DFT results

O vacancy next to 2 substitutional N on 2 neighboring O sites, near the interface of amorphous La2O3 on amorphous SiO2, at a depth of 0.5 Å in amorphous La2O3 from interface 1
functional: HISS
remark: one site in one model; the same calculation in HSE06 missed its lab check
defect level (0/-1) above E_V of a-La2O3: 4.07 eV
defect level (-1/-2) above E_V of a-La2O3: 4.32 eV

near-interface oxygen vacancy in a-La2O3/a-HfO2, 4.5 Å deep in the a-La2O3 layer measured from interface 2, bonded to 4 La
functional: r2SCAN
remark: one site in one model; not converged with the cell's size; a lower structure may be missing; the same calculation in HSE06 missed its lab check
defect level (+2/+1) above E_V of a-La2O3: 2.49 eV